{"formula": "gaseous SF4Cl", "case": "name: chlorotetrafluorosulfur", "xc": "r²SCAN-D4//ωB97X-D3(BJ)", "remark": "not checked against measurements", "vertical IP [eV]": 10.87, "vertical first electron affinity [eV]": 2.81, "vertical detachment energy of the anion [eV]": 4.74}
{"formula": "Ag", "sg": "Fm-3m", "case": "Ga-In pair (Ga on Ag's site and In on Ag's site), 108-site supercell, 4.14 Å apart, on lattice sites 4.11 Å apart, sharing 4 host neighbours", "xc": "r²SCAN", "change in relaxation volume upon pair formation [Å3]": 0.9, "maximum host-atom displacement [Å]": 0.03, "QTAIM atomic charge q(Ga) [e]": 0.27, "minimum Ga-Ag distance [Å]": 2.88, "displacement of Ga from the ideal lattice site [Å]": 0.02, "QTAIM atomic charge q(In) [e]": 0.47}
{"formula": "polar Pca2_1 ZrO2(001) slab between the Ti faces of two TiN(111) electrodes shorted together", "case": "8 cation planes thick, rock-salt TiN strained to fit the film, abrupt single-domain model, polarization counted from cubic fluorite", "xc": "RPBE on r²SCAN+rVV10 geometries", "remark": "the same calculation in HSE06 missed its lab check; a band edge is near the Fermi level in r2SCAN+rVV10, so carriers may spill into the film", "n-type Schottky barrier with polarisation pointing away from the interface [eV]": 0.74, "Schottky barrier for electrons Φ_Bn (P toward the contact) [eV]": 0.20, "φ_Bp at the interface where P points from the electrode into the film [eV]": 3.23, "φ_Bp at the interface where P points from the film into the electrode [eV]": 3.77}
{"formula": "diamond cubic silicon", "sg": "Fd-3m", "case": "gallium-gallium pair (GaSi–GaSi), in its lowest form at each charge", "xc": "DD-r²SCAN", "remark": "the pair may not be bound", "charge-state -2 relaxation volume, Fermi level pinned to the valence band edge [Å3]": 5.6, "ΔV_rel (q = -2, E_F = E_C) [Å3]": 11.0, "biaxial strain coefficient of the formation energy ((001) plane, tensile strain positive) in charge state -2, Fermi energy at the valence-band maximum [meV/%]": -44, "strain derivative of the defect formation energy for uniaxial stress along [110] (tensile strain positive), charge state -2, E_F at the VBM, minimum over defect orientations [meV/%]": -21, "upper limit over orientations of the formation energy vs. tensile strain slope, uniaxial stress along [110], charge -2, Fermi energy at the valence band edge [meV/%]": -20}
{"formula": "Ag adatom on free-standing 1L 1H-MoS2 with a MoS6 nanopore (one Mo and all six S bonded to it absent)", "case": "where it lands", "xc": "r²SCAN+rVV10", "remark": "this method missed its lab check", "distance of the atom from the monolayer mid-plane [Å]": 0.00}
{"formula": "hydroxylated monoclinic ZrO2 (-111) surface with a bridging OH density of 4.5 nm⁻²", "case": "reaction OH* + EtOH → OEt* + H2O (EtOH = ethanol), 1.33 nm² cell, gas at 10 Pa", "xc": "transition-state theory on HSE06-D3(BJ)//r²SCAN+rVV10", "remark": "not checked against measurements; an upper limit", "activation energy from the local Arrhenius slope for gaseous product desorption at 250 °C [eV]": 1.18, "lg(k_des/s⁻¹) for gaseous product desorption, T = 250 °C": 5.5}
{"formula": "a-In-Zn-O (cation ratio In:Zn = 1:1)", "case": "O atom (neighbours Zn at 1.95 Å (which has 4 O), Zn at 1.97 Å (4 O), In at 2.10 Å (6 O), In at 2.38 Å (6 O); 2.36 Å from the defect) at interstitial H (charge 0; as H on metal; nearest metals Zn at 1.7 Å, Zn at 1.8 Å, In at 3.0 Å, In at 3.1 Å and Zn at 3.2 Å)", "xc": "HSE06 on r²SCAN geometries", "remark": "a learned potential made the glass; the structure isn't a minimum in HSE06; this form is never the stable one in HSE06", "l = 0 component of the spin population in the atom's PAW augmentation sphere [electrons]": 0.005, "p component of the local spin magnetization in the PAW sphere [electrons]": 0.126}
{"formula": "β-Si3N4(0001) passivated by 6.0 NH2 and 6.0 NH per nm²", "case": "etch step (*N)SiF3 + H2O(g) + H2O(g) → *NH + H2O(g) + SiF3(OH)(g) (H2O breaking the last Si-N back bond, with a second H2O as the proton's relay; once the site has reacted with 2 HF; the site also has a dative bond), 1.50 nm² cell", "xc": "rev-vdW-DF2//r²SCAN+rVV10", "remark": "not checked against measurements; other bonds change too; the by-product is still bonded; the reference surface relaxed to a lower form", "energy of the adsorbed product state with respect to the separated reactants [eV]": -1.49, "desorption energy (E_des) of both product molecules [eV]": 1.23}
{"formula": "dissociation of adsorbed CH3C(CH)O into adsorbed CH3C(C)O and H on Co(0001)", "xc": "harmonic transition-state theory on r²SCAN+rVV10//rev-vdW-DF2", "remark": "the same calculation in rev-vdW-DF2 missed its lab check on barriers", "base-10 logarithm of the forward reaction rate constant in s⁻¹ at 200 °C": 2.3, "base-10 logarithm of the forward reaction rate constant in s⁻¹ at 300 °C": 4.3, "base-10 logarithm of the forward reaction rate constant in s⁻¹ at 400 °C": 5.8, "log10 of the site-normalized backward rate constant in s⁻¹ at unit coverages, 300 °C": 8.8}
{"formula": "cleavage of the Ge–Si bond by aqueous F⁻ in the Ge(SiH3)F2-SiH3 cluster model of SiGe", "case": "3 further explicit waters, etchant at 1 mol/L, an alternative to the lowest path found, associative path", "xc": "ωB97M-V/SMD//B3LYP-D4", "remark": "this method missed its lab check; rough, as a constrained structure stands in for a saddle; ωB97M-V's barriers for Ge and SiGe are far above those from measured etch rates", "largest free energy barrier at 25 °C measured from the reactants or any preceding minimum [kJ/mol]": 134.9}
{"formula": "WCl5 on the (110) surface of tungsten", "xc": "RPBE//rev-vdW-DF2", "remark": "the same calculation in rev-vdW-DF2 missed its lab check; some starts fell apart, so it may be short-lived", "energy of adsorption (negative = exothermic) [eV]": -3.60, "formation energy with W(s), HCl(g) and H2(g) as reference states [eV]": -4.13}
{"formula": "bond scission in a free MgI(NH2) molecule to form MgI and NH2", "xc": "CCSD(T)//ωB97X-D3(BJ)", "remark": "not checked against measurements", "BDE(0 K) [eV]": 3.57}